Computed values

Formula	Space group	System	Method	Result
ordered AlAs$_{0.875}$Sb$_{0.125}$	R3	-	r²SCANh	computed minimum direct energy gap 0.929 eV; median of the optical transition energies 4.131 eV
W$_{2}$MoGa$_{2}$	P4/mbm	on the lattice of Ta2MoGa2	PBEsol	DOS within ~0.2 eV of E$_{F}$ 0.721 states/eV per atom
Na$_{2}$AlH$_{5}$	P4/mmm	-	PBEsol	average electron effective mass 0.43 m0
CoAl2	Fddd	on the lattice of CoCd2	BEEF-vdW	DOS within ~0.4 eV of E$_{F}$ 0.818 states/eV per atom; spin polarization near E$_{F}$ -38.57 %; maximum site-projected spin moment 0.561 μB
HfZrAg	I4mm	-	RPA@r²SCAN	relative energy vs. the P4/nmm polymorph -9.28 meV atom⁻¹
Nb$_{5}$Te$_{2}$	I4/mmm	-	HISS	DOS within ~0.2 eV of E$_{F}$ 0.565 states/eV per atom
Ni$_{3}$Cu	Pmmn	-	MS-B86bl	total magnetic moment per atom 0.44 μB/atom
double perovskite Ba$_{2}$YSbO$_{6}$	-	+2.25% shear strain between [110] and [001]	PBEsol	ΔE vs. the undeformed cell 1.736 meV atom⁻¹; τ$_{shear}$ 1.671 GPa